Compound  System  Method  Remark  IE (positive polar face) [eV]  IP on the negative side of the polarization [eV]  Electron affinity χ of the positively poled surface [eV]  EA (negative polar face) [eV]  Calculated band gap (counting any surface states) [eV]
freestanding polar orthorhombic (Pmn2_1) HfO₂ (011) slab with 5 cation layers  indexed on a 3.4 × 5.1 × 3.8 Å cell, at +1.5% biaxial strain, bare  r²SCAN+rVV10  not checked against measurements; the k-mesh can miss a band edge  7.32  7.32  2.58  2.59  4.7